HSE06+D3 gives CdGe2O2N2 (R-3m) a calculated band gap E_g of 2.99 eV.